HSE06 ΔSCF on r2SCAN+rVV10 geometries gives a C atom (in C2H6HfO2; bonded to 3 H and O; 3.2 Å above the adsorbate-free surface's top heavy atom) of the adsorbed product of the step O-H* + O-Hf(OMe)3* → (O)2Hf(OMe)2* + MeOH (earlier: Hf(OMe)4 monomer binds at O-H and loses OMe as MeOH) on amorphous SiO2 with 4.1 OH per nm² (coverage 0.69 per nm²) (remark: not checked against measurements; one small patch, and a learned potential made the glass; the surface is metastable, as it has a lower form; the product may have lower forms) a C 1s binding energy shift relative to C bonded to 3 H and O in gas-phase Hf(OMe)4 of 0.35 eV. harmonic transition-state theory on rev-vdW-DF2 gives the H-transfer step HCOOH(ad) + hfac(ad) → HCOO(ad) + hfacH(ad) on the (111) facet of Ir (Hhfac: hexafluoroacetylacetone (enol), hfac: hexafluoroacetylacetonate) (remark: this method missed its lab check on barriers) a base-10 logarithm of the per-site reverse rate constant in s⁻¹ at 300 °C and unit coverages of 8.8. HSE06 on r2SCAN geometries gives an O atom (bonded to 1 In, 2 Ga and 1 Zn at 1.87 to 2.33 Å) in underdense amorphous InGaZnO4 of density 4.75 g/cm³ (non-defective cell, melt-quench realization 1) (remark: such values missed their lab check; a learned potential made the glass) a ¹⁷O quadrupolar coupling constant C_Q of -3.20 MHz. r2SCAN+rVV10//rev-vdW-DF2 predicts that the reaction Ti(N(CH3)2)2(NH)Cl* → Ti(N(CH3)2)2Cl* + NH* on N/Ti-terminated TiN(100) (remark: this method puts whole depositions too far uphill) has a ΔE_r (each adsorbed species calculated separately) of 2.28 eV. transition-state theory on HSE06-D3(BJ)//r2SCAN+rVV10 predicts that the reaction [C2H5O]* + Hf(NMe2)4 → NMe2* + [C2H5O]Hf(NMe2)3 (Hf(NMe2)4 = tetrakis(dimethylamido)hafnium) at a full inhibitor layer of ethanol (bound by EtOH + OH* → C2H5O* + H2O; 3.4 per nm²) on amorphous MoO3 with 4.1 OH/nm² (model of the native oxide on Mo) (1.46 nm² periodic slab, gas held at 10 Pa) (remark: not checked against measurements; from a constrained structure, not a true saddle; one patch of a glass that a learned potential made; with estimated vibrations) has an E_a(from adsorbed state, 250 °C) in the Arrhenius rate law of 0.41 eV, a log10 of the forward rate constant from the adsorbed state (s⁻¹) at 250 °C of 9.2, a decadic logarithm of the reverse reaction rate constant, k in s⁻¹, at 250 °C of 4.5 and a lg of the reactive collision probability at the surface at 250 °C of 0.0. DFT (PBEsol) gives Cu (space group Fm-3m) (in compression along [100], other stresses relaxed) (remark: not checked against measurements) an ideal compressive strength σ_c (first local maximum in true stress) of 3.93 GPa and an engineering compression strain ε_peak corresponding to the peak stress of 8.6 %. DFT (r2SCAN) predicts that Ge (Fd-3m) with C on 0.781% of the Ge sites (3.4×10²⁰ cm⁻³) (periodic array of neutral dopants, at the undoped r2SCAN lattice, site symmetry -43m) (remark: not checked against measurements) has a ⟨d_NN⟩ around C of 2.121 Å, a shift of C away from its nominal lattice site of 0.00 Å and an average nearest-neighbor distance of the replaced atom in the undoped crystal of 2.458 Å. HSE06 on r2SCAN+rVV10 geometries gives polar o-ZrO2 with 3.12% of the cations replaced by Sr and 1.56% of the O sites left vacant as compensation ((111) epitaxial film, biaxial strain of 0%, alloy modelled by one Zr31SrO63 SQS, spatially uniform switching where the spacer layers turn polar and the polar layers turn into spacers) a calculated E_g (at the transition state) of 5.26 eV. RPBE on rescaled rev-vdW-DF2 geometries gives the S_Rh defect 2.2 Å below the Rh(111) surface (remark: the same calculation in rev-vdW-DF2 missed its lab check on pure metals) a S-for-Rh substitutional energy with μ(S) = E(H2S, gas) − E(H2, gas) and μ(Rh) = E(solid Rh) per atom of 1.20 eV and an E_seg (vs. equivalent site 4.3 Å deep, negative when this site is preferred) of -0.34 eV. LC-ωPBE-D3(BJ)/SMD//B3LYP-D4 predicts that the H2SO4-assisted Si(NH2)3-N(SiH3)2 + H2O reaction (aqueous Si–N cleavage, silicon nitride cluster model) (3 more waters included explicitly, 1 mol dm⁻³ etchant with its components already associated, proceeds associatively) (remark: this method missed its lab check; in ωB97M-V/SMD it lies below a neighboring minimum, so is no barrier from that side) has a TS2 free energy referenced to the free reactants (H-transfer step, T = 25 °C) of -55.2 kJ mol⁻¹. dielectric-dependent range-separated hybrid r2SCAN gives S adatom on a freestanding 2H-WS2 monolayer a charge state with the lowest formation energy at midgap E_F of 0.00 e and a single stable charge state of 0.00 e. DFT (r2SCAN) gives interstitial H in HfSiO4 (space group I41/amd) (charge -1, C2h symmetry, atom: the defect's H, with 2 Si as neighbours) a single-atom spring constant k_max along the stiffest direction with all other atoms clamped of 17.5 eV/Å², an on-site force constant along the intermediate principal axis (all other atoms fixed) of 7.57 eV/Å², a lowest eigenvalue of the single-atom Hessian (all other atoms frozen) of 3.47 eV/Å² and a ΔZPE (H − D, harmonic approximation) of 82 meV. harmonic transition-state theory on r2SCAN+rVV10//rev-vdW-DF2 predicts that the reaction Al(Me-amd)* → Al* + Me-amd* on Al-terminated θ-CuAl2(001) precovered with 10.9 Al per nm² (1.46 nm² cell, Me-amd: N,N'-dimethylacetamidinate) (remark: the same calculation in rev-vdW-DF2 missed its lab check on clean surfaces' barriers; an adsorbed state may be short-lived; the saddle has no imaginary mode on a rigid slab; the surface itself rearranges) has a base-10 logarithm of the per-site reverse rate constant in s⁻¹ at 300 °C and unit coverages of 7.7. PBEsol on rescaled r2SCAN geometries gives C trapped at a vacancy in Pd (space group Fm-3m) (C next to 5 Pd, including the vacancy's formation, C taken from diamond) (remark: not checked against measurements; run without spin, though r2SCAN would give the crystal moments; a site further from the vacancy may bind it more) a solution energy without ZPE correction of 1.78 eV. r2SCAN-D4/SMD//B3LYP-D4 with 12 explicit outer waters predicts that the aqueous half-reaction [FeCl4]⁻ + e⁻ ⇌ [FeCl4]²⁻ (remark: the method's mean absolute error on like measurements is 0.30 V) has a standard redox potential (vs. SHE) of 0.14 V. rev-vdW-DF2 predicts that atomic H adsorbed on Al/Sc-terminated Al3Sc(111) has a net charge of the adsorbed species by Bader analysis of -0.86 e, a work function change upon adsorption at one adsorbate per 1.16 nm² of -0.03 eV and a harmonic ν_max of the adsorbate of 1076 cm^-1.